crystal & symmetry & system & functional & remark & result & experiment \\
\hline
orthorhombic Pd$_2$B(010) surface & Pnnm, No. 58 & 5.1 Å film & MACE-MPA-0 (machine-learned potential) & - & specific surface energy 1.57 J/m2 & - \\
full-Heusler AlFeCo$_2$ & - & Al-site As, 1 in 8 & GGA-PBEsol & - & electronic density of states near the Fermi level (within about 0.4 eV) 0.582 states/eV per atom; spin polarization P close to the Fermi level -29.29 %; total spin moment per cell 41.02 Bohr magnetons; maximum local spin moment 2.776 Bohr magnetons & - \\
trigonal Ga$_6$NP$_5$ & P3m1, No. 156 & neutral P vacancy (site 5 of 5), 48-atom cell & GGA-PBEsol & doubtful & total spin moment per cell 0.333 Bohr magnetons; maximum local spin moment 0.030 Bohr magnetons & - \\
KAuO2 & Cmcm & (100) surface, 4.3 Å film & GGA-PBEsol & - & ionization potential (IP) 3.59 eV & - \\
ZrAuCu & P-6m2 & Pd substituting for Au, 6.25% Pd & HSE & - & electronic density of states near the Fermi level (within about 0.4 eV) 0.539 states/eV per atom & - \\
orthorhombic AlCo$_3$Rh$_3$Ta & Amm2, No. 38 & - & r2SCAN+rVV10 & - & atomic volume 12.7 Å³/atom & - \\
monoclinic InPS$_2$Se$_2$(100) surface & C2, No. 5 & 5.9 Å film & r²SCAN & - & ionization potential (IP) 5.83 eV & - \\
YbSb₂O₄Cl & #123 & - & GGA-PBEsol & - & electronic density of states near the Fermi level (within about 0.4 eV) 0.364 states/eV per atom & - \\
tetragonal PtTa$_8$ & I4/mmm, No. 139 & - & GGA-PBEsol & - & electronic density of states near the Fermi level (within about 0.2 eV) 0.709 states/eV per atom; Voigt–Reuss–Hill shear modulus 82.27 GPa; Hill-averaged Young's modulus 219.7 GPa; elastic stiffness coefficient c$_{11}$ 326.6 GPa; elastic stiffness coefficient c$_{12}$ 174.2 GPa; elastic stiffness coefficient c$_{13}$ 173.9 GPa & - \\
alpha-silver metavanadate(001) surface & C2/c, No. 15 & 7.9 Å film & r²SCAN & - & specific surface energy 0.49 J/m2 & - \\
orthorhombic magnesium orthosilicate (Mg$_2$SiO$_4$) & Fddd, No. 70 & Si-site Al, 1 in 4 & GGA-PBEsol & - & total spin moment per cell 1 Bohr magnetons; maximum local spin moment 0.123 Bohr magnetons & - \\
Ta5CrC6 & P-1 & - & GGA-PBEsol & - & electronic density of states near the Fermi level (within about 0.4 eV) 0.356 states/eV per atom; spin polarization P close to the Fermi level 11.45 %; maximum local spin moment 1.587 Bohr magnetons & - \\
MgScAu2 & Fm-3m & neutral Mg-on-Au antisite, 64-atom cell & r²SCAN & - & electronic density of states near the Fermi level (within about 0.4 eV) 0.497 states/eV per atom & - \\
VS & Pnma & - & vdW-DF-cx & doubtful: it includes the strain energy of another functional's geometry & heat of formation -1.14 eV atom⁻¹ & VS (phase not stated): formation enthalpy -188 kJ/mol (298 K) \\
orthorhombic ZrHf$_2$N & Pnna, No. 52 & - & HSE12s & - & electronic density of states near the Fermi level (within about 0.4 eV) 0.435 states/eV per atom & - \\
tetragonal Pd$_2$Pt$_4$Mg$_2$B & I4/mmm, No. 139 & - & GGA-PBEsol & - & atomic volume 14.4 Å³/atom & - \\
TaW3S7Se & Pm & - & r2SCAN+D3(BJ)-ATM & - & electronic density of states near the Fermi level (within about 0.4 eV) 0.243 states/eV per atom & - \\
cubic Sn$_4$PtIr$_3$Mn$_4$ & P$\bar{4}$3m, No. 215 & - & optB88-vdW & not the ground state & magnetic moment 1.15 μB per atom & - \\
trigonal InBi$_2$Sb$_3$Te$_9$ & P3m1, No. 156 & Bi-site Ge (site 1 of 2), 1 in 6 & r2SCAN+D3(BJ) & - & calculated electronic gap between occupied and empty levels 0.000 eV & - \\
NbW3S7Se & P3m1 & I substituting for Se, 1 in 4 & PET-MAD-S 1.6 (machine-learned potential) & doubtful: it includes the strain energy of another functional's geometry & substitutional energy 0.52 eV & - \\
tetragonal Cu$_2$BeI$_4$(101) surface & I$\bar{4}$2m, No. 121 & 5.3 Å film & r2SCAN+D4 & - & specific surface energy 0.20 J/m2 & - \\
rhombohedral Al$_4$Ag$_3$(11$\bar{2}$0) surface & R$\bar{3}$m, No. 166 & 7.4 Å film & LDA & doubtful: it includes the strain energy of another functional's geometry & specific surface energy 1.31 J/m2 & - \\
ilmenite nickel titanate & R$\bar{3}$, No. 148 & Ni-site Ge, 1 in 8 & GGA-PBEsol & not the ground state & total spin moment per cell 12 Bohr magnetons; maximum local spin moment 1.395 Bohr magnetons & - \\
Fe2Ir & C2/m & - & HSE & - & electronic density of states near the Fermi level (within about 0.2 eV) 0.363 states/eV per atom; spin polarization P close to the Fermi level -24.32 %; maximum local spin moment 3.310 Bohr magnetons & - \\